SrCu3In3 [Pmmn, no. 59] by r²SCAN => interband imaginary permittivity ε″ at 3 eV 11, interband imaginary permittivity ε″ at 5 eV 4.4